Compound & Space group & Method & Result \\
\hline
Al$_3$Cu$_2$IrZr$_3$ & P$\bar{6}$2m, hexagonal & DFT (r2SCAN) & bandgap calculated with spin–orbit coupling (SOC) 0.00 eV \\
PtMgBa$_2$O$_6$ & Fm$\bar{3}$m, cubic & DFT (r2SCAN) & logarithmic volume derivative of the magnetic moment 0.05; incompressibility K 131 GPa \\